| crystal | case | functional | remark | result |
|---|---|---|---|---|
| amorphous In-Zn oxide (In:Zn = 2:1) | In atom (bonded to 6 O; 3.96 Å from the defect) at an O vacancy holding one H (charge -1; as H on metal; the missing O was bonded to 2 In and 2 Zn; nearest metals Zn at 2.1 Å, Zn at 2.2 Å, In at 2.5 Å, In at 2.5 Å and In at 3.2 Å) | HSE06 on r²SCAN geometries | such values missed their lab check, which had only other elements; a learned potential made the glass; the structure isn't a minimum in HSE06; it may ionize in a larger cell; metals trap two of the electrons, and in HSE06 such forms are almost never as stable as charge +1; includes a lasting rearrangement of the glass | indium-115 quadrupolar coupling C_Q 224 MHz |
| amorphous In-Ga-O with In:Ga = 2:1 | In atom (bonded to 5 O at 2.10 to 2.17 Å), melt-quench model no. 4, without defects | r2SCAN | such values missed their lab check, which had only other elements; a learned potential made the glass; the sign means little, as η is near 1 | indium-115 quadrupolar coupling C_Q 201 MHz; η (EFG) 0.99 |
| amorphous In-Zn-O with In:Zn = 5:1 | In atom (bonded to 6 O at 2.08 to 2.31 Å), melt-quench model no. 6, without defects | HSE06 on r²SCAN geometries | such values missed their lab check, which had only other elements; a learned potential made the glass | indium-115 quadrupolar coupling C_Q -307 MHz |
| amorphous In-Zn-O with In:Zn = 1:1 | In atom (bonded to 6 O; 3.52 Å from the defect) at interstitial H (charge -1; as H on metal; nearest metals Zn at 1.7 Å, Zn at 1.7 Å, Zn at 2.1 Å, In at 3.4 Å and Zn at 3.5 Å) | HSE06 on r²SCAN geometries | such values missed their lab check, which had only other elements; a learned potential made the glass; usually not the lowest form at this charge; includes a lasting rearrangement of the glass | indium-115 quadrupolar coupling C_Q 257 MHz |
| amorphous In-Ga-Zn oxide (In:Ga:Zn = 3:1:1) | In atom (bonded to 6 O; 3.51 Å from the defect) at an O vacancy holding one H (charge -1; as H on metal; the missing O was bonded to 2 In, 1 Ga and 1 Zn; nearest metals Zn at 2.0 Å, Ga at 2.1 Å, In at 2.3 Å, In at 2.5 Å and In at 3.2 Å) | HSE06 on r²SCAN geometries | such values missed their lab check, which had only other elements; a learned potential made the glass; it may ionize in a larger cell; metals trap two of the electrons, and in HSE06 such forms are almost never as stable as charge +1 | indium-115 quadrupolar coupling C_Q 247 MHz |
| amorphous In-Ga-O with In:Ga = 1:1 | In atom (bonded to 6 O at 2.05 to 2.44 Å), melt-quench model no. 6, without defects | r2SCAN | such values missed their lab check, which had only other elements; a learned potential made the glass | indium-115 quadrupolar coupling C_Q 336 MHz; η (EFG) 0.72 |
| glassy In$_{2}$O$_{3}$ | In atom (bonded to 6 O; 3.11 Å from the defect) at interstitial H (charge -1; as a hydroxyl; nearest metals In at 2.3 Å, In at 2.6 Å, In at 2.7 Å, In at 2.9 Å and In at 3.0 Å) | LAK on r²SCAN geometries | such values missed their lab check, which had only other elements; a learned potential made the glass; metals trap two of the electrons, and in HSE06 such forms are almost never as stable as charge +1; includes a lasting rearrangement of the glass | indium-115 quadrupolar coupling C_Q 153 MHz |
| non-crystalline In–Ga–Zn oxide with [In]:[Ga]:[Zn] = 3:2:1 | In atom (neighbours O at 2.11, 2.16, 2.17, 2.23, 2.39 and 2.41 Å; nearest metal Ga at 3.06 Å; 3.08 Å from the defect) at interstitial H (charge +1; as a hydroxyl; nearest metals Ga at 2.5 Å, In at 2.6 Å, In at 2.8 Å, In at 3.1 Å and In at 3.3 Å) | r2SCAN | such values missed their lab check, which had only other elements; a learned potential made the glass | indium-115 quadrupolar coupling C_Q 299 MHz; η (EFG) 0.54 |
| amorphous In-Ga-O with In:Ga = 1:2 | In atom (bonded to 7 O; 3.72 Å from the defect) at interstitial H (charge +1; as a hydroxyl; nearest metals In at 2.5 Å, In at 2.5 Å, In at 2.7 Å, Ga at 2.7 Å and Ga at 2.7 Å) | HSE06 on r²SCAN geometries | such values missed their lab check, which had only other elements; a learned potential made the glass | indium-115 quadrupolar coupling C_Q -119 MHz |
| non-crystalline In–Ga–Zn oxide with [In]:[Ga]:[Zn] = 1:3:6 | In atom (bonded to 4 O; to 5 O without the defect; 3.82 Å from the defect) at an O vacancy with one H 2.9 Å away (charge -1; as H on metal; the missing O was bonded to 1 Ga and 2 Zn; the metals nearest to the vacant site are Ga at 1.5 Å, Zn at 1.7 Å, Zn at 1.8 Å, Zn at 2.7 Å and Ga at 3.3 Å) | r2SCAN | such values missed their lab check, which had only other elements; a learned potential made the glass; metals trap two of the electrons, and in HSE06 such forms are almost never as stable as charge +1 | indium-115 quadrupolar coupling C_Q -282 MHz; η (EFG) 0.74 |
| amorphous In-Ga-O with In:Ga = 3:1 | In atom (bonded to 4 O; 3.60 Å from the defect) at an O vacancy holding one H (charge -1; as H on metal; the missing O was bonded to 3 In and 1 Ga; nearest metals In at 2.1 Å, In at 2.2 Å, Ga at 2.5 Å, In at 2.7 Å and In at 3.6 Å) | HSE06 on r²SCAN geometries | such values missed their lab check, which had only other elements; a learned potential made the glass; it may ionize in a larger cell; metals trap two of the electrons, and in HSE06 such forms are almost never as stable as charge +1 | indium-115 quadrupolar coupling C_Q 241 MHz |
| non-crystalline In–Ga–Zn oxide with [In]:[Ga]:[Zn] = 2:3:1 | In atom (bonded to 6 O at 2.08 to 2.37 Å), melt-quench model no. 6, without defects | r2SCAN | such values missed their lab check, which had only other elements; a learned potential made the glass | indium-115 quadrupolar coupling C_Q -180 MHz; η (EFG) 0.53 |
| non-crystalline In–Ga–Zn oxide with [In]:[Ga]:[Zn] = 4:1:1 | In atom (bonded to 5 O; 3.99 Å from the defect) at two interstitial H from a split H2 (charge 0; as one H on metal and a hydroxyl; the metals nearest to either H are In at 1.8 Å, In at 2.6 Å, In at 2.6 Å, In at 2.6 Å and In at 2.7 Å) | HSE06 on r²SCAN geometries | such values missed their lab check, which had only other elements; a learned potential made the glass; the sign means little, as η is near 1 | indium-115 quadrupolar coupling C_Q -206 MHz |
| non-crystalline In–Ga–Zn oxide with [In]:[Ga]:[Zn] = 2:1:3 | In atom (neighbours O at 2.10, 2.12, 2.20 and 2.28 Å; H at 1.79 Å; nearest metal Ga at 3.15 Å; 1.79 Å from the defect) at an O vacancy holding one H (charge -1; as H on metal; the missing O was bonded to 2 In and 2 Zn; nearest metals Zn at 1.7 Å, In at 1.8 Å, Zn at 2.0 Å, In at 2.4 Å and In at 3.5 Å) | r2SCAN | such values missed their lab check, which had only other elements; a learned potential made the glass; it may ionize in a larger cell; metals trap two of the electrons, and in HSE06 such forms are almost never as stable as charge +1 | indium-115 quadrupolar coupling C_Q -150 MHz; η (EFG) 0.37 |
| non-crystalline In–Ga–Zn oxide with [In]:[Ga]:[Zn] = 10:1:1 | In atom (bonded to 6 O; 3.81 Å from the defect) at an O vacancy (charge +2; the missing O was bonded to 2 In and 2 Zn; nearest metals Zn at 2.2 Å, In at 2.3 Å, In at 2.5 Å, Zn at 2.5 Å and In at 3.4 Å) | LAK on r²SCAN geometries | such values missed their lab check, which had only other elements; a learned potential made the glass; the sign means little, as η is near 1 | indium-115 quadrupolar coupling C_Q -199 MHz |
| InGaZnO$_{4}$ (amorphous, low density, 4.75 g/cm³) | In atom (bonded to 5 O; 3.72 Å from the defect) at an O vacancy holding two H (charge 0; as two H on metals; the missing O was bonded to 2 In, 1 Ga and 1 Zn; nearest metals In at 2.0 Å, Ga at 2.3 Å, Zn at 2.6 Å, In at 2.6 Å and Zn at 3.5 Å) | LAK on r²SCAN geometries | such values missed their lab check, which had only other elements; a learned potential made the glass; includes a lasting rearrangement of the glass; the sign means little, as η is near 1 | indium-115 quadrupolar coupling C_Q -173 MHz |
| amorphous In-Zn oxide (In:Zn = 1:5) | In atom (bonded to 5 O; 3.95 Å from the defect) at an O vacancy (charge 0; the missing O was bonded to 1 In and 3 Zn; nearest metals Zn at 1.5 Å, Zn at 2.0 Å, Zn at 2.4 Å, In at 2.5 Å and Zn at 3.1 Å) | HSE06 on r²SCAN geometries | such values missed their lab check, which had only other elements; a learned potential made the glass | indium-115 quadrupolar coupling C_Q -152 MHz |
| amorphous In-Zn-O with In:Zn = 1:2 | In atom (bonded to 5 O; 3.45 Å from the defect) at an O vacancy holding one H (charge +1; as H on metal; the missing O was bonded to 1 In and 3 Zn; nearest metals Zn at 1.9 Å, Zn at 2.0 Å, In at 2.3 Å, Zn at 2.6 Å and Zn at 3.4 Å) | LAK on r²SCAN geometries | such values missed their lab check, which had only other elements; a learned potential made the glass | indium-115 quadrupolar coupling C_Q -162 MHz |
| non-crystalline In–Ga–Zn oxide with [In]:[Ga]:[Zn] = 4:2:3 | In atom (bonded to 6 O; 3.56 Å from the defect) at an O vacancy holding one H (charge -1; as H on metal; the missing O was bonded to 1 In, 1 Ga and 2 Zn; nearest metals Zn at 1.6 Å, Ga at 1.7 Å, Zn at 2.0 Å, In at 2.6 Å and Zn at 3.2 Å) | LAK on r²SCAN geometries | such values missed their lab check, which had only other elements; a learned potential made the glass; it may ionize in a larger cell; metals trap two of the electrons, and in HSE06 such forms are almost never as stable as charge +1 | indium-115 quadrupolar coupling C_Q -134 MHz |